| formula | system | theory | centre-to-ligand Mg–N distance [Å] | θ(N–Mg–N) [°] |
|---|---|---|---|---|
| gaseous Mg(NEtMe)2 | name: bis(ethylmethylamido)magnesium | ωB97X-D3(BJ) | 1.903 | 180 |